crystal & space group & method & enthalpy of formation [eV/atom] \\
\hline
Sr3Ca2Pd2 & C2/m & r²SCAN & -0.41 \\
AuRb$_8$I$_4$Br$_3$ & #166 & r2SCAN+rVV10 & -1.61 \\
Sc2Mo2C3 & C2/m & r²SCAN & -0.48 \\
Pt$_5$NiSc$_4$ & #12 & r²SCAN & -1.14 \\
V6FeIn & Pm-3 & r²SCAN & 0.04 \\
BaPd4P2 & P42/mnm & r²SCAN & -0.71 \\
EuK$_2$F$_5$ & #62 & r²SCAN & -3.52 \\
SrCeO2I & Cmcm & r2SCAN+U & -3.13 \\
Cu$_2$Ni$_2$Sr$_3$As$_4$ & #164 & r²SCAN & -0.79 \\
Mo3PdN & Cmmm & r²SCAN & -0.16 \\
Na$_2$NbO$_6$As & #15 & r²SCAN & -2.21 \\
Ru$_2$FeLa$_2$ & #71 & r²SCAN & -0.13 \\
PaTh$_2$Ce$_3$N$_6$ & #12 & r²SCAN & -1.75 \\
PuPbCl$_6$ & #148 & r2SCAN+rVV10 & -1.85 \\
CaCuAu & P-6m2 & r²SCAN & -0.49 \\
InAuY & #194 & r²SCAN & -0.79 \\